Calculated properties

amorphous indium zinc oxide with an atomic In:Zn ratio of 2:1, Zn atom (bonded to 4 O; 3.00 Å from the defect) at an O vacancy holding one H (charge -1; as H on metal; the missing O was bonded to 3 In; nearest metals In at 1.9 Å, In at 2.0 Å, In at 2.7 Å, Zn at 3.0 Å and Zn at 3.1 Å)
functional: LAK on r2SCAN geometries
remark: such values missed their lab check; a learned potential made the glass; it may ionize in a larger cell; metals trap two of the electrons, and in HSE06 such forms are almost never as stable as charge +1
⁶⁷Zn quadrupole coupling constant (C_Q): -17.7 MHz